Task: estimate the HISS result for Fe5CoRh2 (I4/mmm) (-0.75% biaxial strain in the (001) plane).
Answer: density of states within about 0.2 eV of the Fermi level 0.181 states/eV per atom, spin polarisation near the Fermi level -8.53 % and largest spin moment on one atom 3.392 μB

Task: estimate the TM result for ScPtCo2 (P4/mmm) (spins up-up-down-down).
Answer: net moment 0.00 μB per atom

Task: estimate the PBEsol result for α-sodium cobalt oxide (uniaxial strain ∥ [1-100]: +0.5%) (remark: doubtful).
Answer: hole mass (harmonic mean over directions) 4.330 m_e

Q: What does PBEsol give for AlBPSb (No. 6) (-2% (001) biaxial strain)?
A: The energy relative to the unstrained cell is 4.989 meV/atom and the mean in-plane stress, positive in tension is -2.098 GPa.

Q: What does HSE06+D3(BJ) give for Nb2SeTe5Zr (No. 156) (-2.4% (0001) biaxial strain)?
A: The computed band gap is 0.00 eV.

Q: What does SCAN+rVV10 give for Ba2CuO3 (No. 71)?
A: The density of states within about 0.2 eV of the Fermi level is 0.115 states/eV per atom.

Q: What does rigid-ion Morse (force field) give for ordered MgSi0.5Ge0.5O3 (No. 1) (ε = +1.5% along [001], all other strain components zero) (remark: doubtful: it relaxed to a cell whose proportions differ from the given one's by over 8%)?
A: The energy relative to the unstrained cell is 1.620 meV/atom and the uniaxial stress, positive in tension is 3.222 GPa.

Q: What does TM give for GdFeO3-type lanthanum titanium trioxide?
A: The density of states within about 0.4 eV of the Fermi level is 0.486 states/eV per atom.

Q: What does LDA give for CaRh3Sn2 (No. 191) (remark: doubtful)?
A: The density of states within about 0.2 eV of the Fermi level is 0.395 states/eV per atom.

Task: estimate the PBEsol result for ordered Ca2NBr0.5I0.5 (No. 166).
Answer: lowest optical phonon at the zone centre (negative if imaginary) 57.58 cm⁻¹

Task: estimate the v2-sregTM result for FeO6Sr2Ta (No. 123) (+2% (001) biaxial strain).
Answer: density of states within about 0.2 eV of the Fermi level 0.220 states/eV per atom, spin polarisation near the Fermi level -46.87 % and largest spin moment on one atom 3.736 μB

Q: What does HSE06 give for Al2BP4Y (No. 44)?
A: The computed band gap is 0.00 eV.

Q: What does GW (G₀W₀@r2SCAN) give for ordered MgMo0.75W0.25N2 (No. 44) (-3% (001) biaxial strain, out-of-plane dimension fixed)?
A: The computed smallest direct gap is 2.057 eV.

Task: estimate the HSE06 result for ordered PbCd2S0.5Se2.5 (No. 156).
Answer: volume 31.4 Å³ per atom

Task: estimate the EAM (force field) result for Ag5Al4 (P63/mcm).
Answer: shear modulus (Hill average) 15.02 GPa, Young's modulus (Hill average) 42.62 GPa, energy relative to the P-1 structure 60.88 meV/atom and Poisson's ratio (Hill average) 0.419

Task: estimate the MS-B86bl result for B2FeW2 (No. 127).
Answer: net moment 0.37 μB per atom

Task: estimate the HSE06 result for AsBaBiMg2 (No. 8) (ordered, space group Cm, 61% unlike pairs).
Answer: computed band gap 1.36 eV

Task: estimate the PET-MAD-S 1.6 (machine-learned potential) result for Be5Cd3Te8 (No. 160).
Answer: elastic constant C44 19.74 GPa, Poisson's ratio (Hill average) 0.281, longitudinal speed of sound in a polycrystal 3.806 km/s, transverse speed of sound in a polycrystal 2.099 km/s and elastic Debye temperature 232.0 K

Task: estimate the HSE06 result for Al5Nb (No. 155).
Answer: computed band gap 0.00 eV

Q: What does PET-OMat-S (machine-learned potential) give for K2NiF4-type strontium orthotitanate (ε = +4.5% along [110], all other strain components zero)?
A: The energy relative to the unstrained cell is 17.88 meV/atom and the uniaxial stress, positive in tension is 8.707 GPa.

Task: estimate the PET-OMat-S (machine-learned potential) result for BaO8V3 (No. 12) (-1% (001) biaxial strain).
Answer: volume 15.8 Å³ per atom

Q: What does RPA@r2SCAN give for Br3H2ISc2 (No. 156)?
A: The energy of formation is -1.47 eV per atom.

Q: What does GFN1-xTB (tight binding) give for ordered Mo0.5W0.5NbSe4 (No. 25)?
A: The density of states within about 0.4 eV of the Fermi level is 0.598 states/eV per atom.

Task: estimate the LDA result for ordered ScIr2Sn0.5Ge0.5 (No. 129) (remark: doubtful: it includes the strain energy of another functional's geometry).
Answer: energy of formation -0.73 eV per atom